DFT results

| Crystal | Case | Functional | Remark | Result |
|---|---|---|---|---|
| Sc₂O₃ (amorphous) | one H2 molecule, at one cell's bottleneck, in a ring of 4 Sc and 4 O atoms, centred 1.6 Å from the nearest atom of the undisturbed glass, closest contact H to O 1.69 Å, at the transition state | r²SCAN+rVV10 | a learned potential made the glass; for the intact gas, which may also react with the glass; the top is approximate, as no saddle converged | Bader charge of the molecule -0.04 e; bond length in the molecule 0.769 Å; largest displacement of an atom of the glass 0.55 Å; strain energy of the glass 0.64 eV |
| amorphous Al3O3N | one N2 molecule, at one cell's lowest site, centred 2.53 Å from the nearest atom of the undisturbed glass, closest contact N to O 2.59 Å, at rest | r²SCAN+rVV10 | a learned potential made the glass; bonds of the glass change; for the intact gas, which may also react with the glass | Bader charge of the molecule -0.10 e; bond length in the molecule 1.114 Å; largest displacement of an atom of the glass 0.78 Å; strain energy of the glass 0.46 eV; strain energy that stays once the gas is removed 0.23 eV |
| GeSe₂ (amorphous) | one HCl molecule, most favorable site in one cell, center to nearest glass atom 3.51 Å before insertion, shortest contact after insertion 2.40 Å for H–Se, no thermal motion | r²SCAN+rVV10 | a learned potential made the glass | Bader charge of the molecule -0.06 e; bond length in the molecule 1.310 Å; largest displacement of an atom of the glass 0.16 Å; strain energy of the glass 0.02 eV |
| amorphous SiO2 of ordinary density, built by bond switching | one Cl2 molecule, at one cell's lowest site, centred 2.88 Å from the nearest atom of the undisturbed glass, closest contact Cl to O 3.10 Å, at rest | r²SCAN+rVV10 | the glass is a bond-switching model | Bader charge of the molecule 0.01 e; bond length in the molecule 1.981 Å; largest displacement of an atom of the glass 0.14 Å; strain energy of the glass 0.03 eV |
| amorphous CaMgSi2O6 | one triplet O2 molecule, at one cell's lowest site, centred 2.24 Å from the nearest atom of the undisturbed glass, closest contact O to O 2.48 Å, at rest | r²SCAN+rVV10 | a learned potential made the glass; the search can miss sites where the gas takes an electron or reacts | Bader charge of the molecule -0.08 e; share of the free molecule's spin that stays on it 0.96; bond length in the molecule 1.224 Å; largest displacement of an atom of the glass 0.29 Å; strain energy of the glass 0.20 eV |
| GeS₂ (amorphous) | one triplet O2 molecule, most favorable site in one cell, center to nearest glass atom 3.74 Å before insertion, shortest contact after insertion 3.37 Å for O–S, no thermal motion | r²SCAN+rVV10 | a learned potential made the glass; the search can miss sites where the gas takes an electron or reacts | Bader charge of the molecule -0.02 e; share of the free molecule's spin that stays on it 0.99; bond length in the molecule 1.226 Å; largest displacement of an atom of the glass 0.02 Å; strain energy of the glass 0.00 eV |
| a-SiO₂ (1 OH per 6 Si, Si₃₆O₇₅H₆ supercell) | one NH3 molecule, at one cell's bottleneck, in a ring of 11 Si and 11 O atoms, centred 2.21 Å from the nearest atom of the undisturbed glass, closest contact H to O 2.02 Å, at the transition state | r²SCAN+rVV10 | the glass is a bond-switching model; a lower path may be missing | Bader charge of the molecule 0.02 e; longest bond length in the molecule 1.019 Å; largest displacement of an atom of the glass 1.28 Å; strain energy of the glass 0.52 eV; strain energy that stays once the gas is removed 0.04 eV |
| Si₃₀B₈O₇₂ model of borosilicate glass with four B for every 15 Si | one NH3 molecule, most favorable site in one cell, center to nearest glass atom 2.13 Å before insertion, shortest contact after insertion 1.64 Å for N–B, no thermal motion | r²SCAN+rVV10 | the glass is a bond-switching model | Bader charge of the molecule 0.06 e; longest bond length in the molecule 1.026 Å; largest displacement of an atom of the glass 0.43 Å; strain energy of the glass 1.45 eV |
| As₂Se₃ (amorphous) | one N2 molecule, most favorable site in one cell, center to nearest glass atom 2.8 Å before insertion, shortest contact after insertion 3.12 Å for N–As, no thermal motion | r²SCAN+rVV10 | a learned potential made the glass | Bader charge of the molecule -0.07 e; bond length in the molecule 1.114 Å; largest displacement of an atom of the glass 1.42 Å; strain energy of the glass 0.11 eV |
| GeO₂ (amorphous) | one H2O molecule, at one cell's bottleneck, in a ring of 9 Ge and 9 O atoms, centred 2.26 Å from the nearest atom of the undisturbed glass, closest contact H to O 1.86 Å, at the transition state | r²SCAN+rVV10 | a learned potential made the glass; a lower path may be missing | Bader charge of the molecule 0.01 e; longest bond length in the molecule 0.974 Å; largest displacement of an atom of the glass 0.37 Å; strain energy of the glass 0.29 eV |